When hydrolysis of Si(OH)<sub>3</sub>–OSiH<sub>3</sub> (a cluster mimicking SiO<sub>2</sub>) at the Si–O bond promoted by H<sub>3</sub>PO<sub>4</sub>(aq) (3 extra explicit H2O, [etchant] = 1 M, associative pathway) is calculated with ωB97M-V/SMD//B3LYP-D4 (remark: this method missed its lab check), the effective activation Gibbs energy at 25 °C (maximum rise above the lowest preceding minimum, reactants included) is 84.5 kJ mol⁻¹, the log10 of the Eyring rate constant per bond (s⁻¹) at 25 °C and 1 M etchant is -2.0 and the dilute-limit log k at 25 °C (k = second-order Eyring rate constant per bond in M⁻¹ s⁻¹) is -2.0.